compound	symmetry	theory	rms displacement along one axis at 298 K (Sc) [Å]	rms displacement along one axis at 298 K (Ti) [Å]	rms displacement along one axis at 298 K (V) [Å]	rms displacement along one axis at 298 K (O) [Å]
O6Sc2TiV	R3, no. 146	r2SCAN+U	0.065	0.061	0.060	0.071